{"formula": "CrCo4Ga3", "sg": "P4/mmm, tetragonal", "case": "at a pressure of 16 GPa", "xc": "HISS", "magnetic moment [μ_B/atom]": 0.71, "expt.": "CoCr0.25Ga0.75 (alloy) at ambient pressure: saturation moment per atom = 0.35 μB (0 K, quenched, bulk magnetic measurements)"}
{"formula": "FeCoPt5", "sg": "R3m, rhombohedral", "case": "ε = +1.5% along [0001], all other strain components zero", "xc": "optPBE-vdW", "magnetic moment [μ_B/atom]": 0.88}
{"formula": "Tl2MnSiTe4", "sg": "I-42m, tetragonal", "xc": "GAM", "magnetic moment [μ_B/atom]": 0.00}
{"formula": "hematite (Fe2O3)", "case": "shear strain of +3.38% between the [11-20] and [0001] directions", "xc": "r²SCAN", "magnetic moment [μ_B/atom]": 2.00, "expt.": "unstrained Fe2O3 (α (hematite), R-3c): saturation moment per atom = 0.002 μB (in a saturating field, along perpendicular to [111], weak ferromagnetic moment of canted antiferromagnet)"}
{"formula": "Li5MnPt6", "sg": "Immm, orthorhombic", "case": "with the lattice vectors of Mg5MnPt6", "xc": "r²SCAN", "magnetic moment [μ_B/atom]": 0.37}
{"formula": "Co2Ag3Al3", "sg": "P4/mmm", "case": "at 7.5 GPa", "xc": "PBEsol+SOC", "magnetic moment [μ_B/atom]": 0.09}
{"formula": "SrMnIn3", "sg": "Pm-3m", "case": "-1% uniaxial strain along [001]", "xc": "r²SCAN", "magnetic moment [μ_B/atom]": 0.00}
{"formula": "Li2PbMnCl6", "sg": "P-1, triclinic", "case": "moments aligned ↑↑↓", "xc": "HSE06", "magnetic moment [μ_B/atom]": 0.17}